Crystal, Symmetry, Method, Remark, Formation enthalpy [eV/atom]
Pb2SiS4, P21/m, DFT (r2SCAN), -, -0.75
rhombohedral ZnGa2GeO6, No. 146, DFT (r2SCAN), -, -1.93
rhombohedral bismuth diselenide, No. 166, DFT (LDA), doubtful: it includes the strain energy of another functional's geometry, -0.18
rhombohedral Ti3MoSi4C8, No. 160, DFT (r2SCAN), -, -0.14
delafossite AgScO2, -, RPA@r²SCAN, -, -2.49
tetragonal Ag6InSb, No. 139, DFT (PBEsol), -, 0.02
tetragonal Co2MnAl4, No. 107, r²SCAN+rVV10, not the ground state; doubtful: it includes the strain energy of another functional's geometry, -0.13
tetragonal Ag5F4Cl, No. 87, MS0, doubtful: it includes the strain energy of another functional's geometry, -0.80
trigonal TaTi2Si2C5, No. 156, hybrid DFT (HSE06), -, -0.10
Ta2Sn2S7Se, P3m1, HSE06+D3(BJ), -, -0.85
orthorhombic LuFeSi, No. 62, mBEEF, "doubtful: a missing or small moment may come from starting with too little spin, or none", -0.45
La2NiHgO6, R-3, rSCAN, doubtful: it includes the strain energy of another functional's geometry, -2.24